First-principles data

rev-vdW-DF2 predicts that atomic H adsorbed on Al-terminated RuAl(100) precovered with 16.1 H per nm² (1.61 nm² cell) (remark: the layer rearranges into a higher form than its reference, and a lower one may exist) has a d(H_ads–Ru_surf), shortest of 1.67 Å.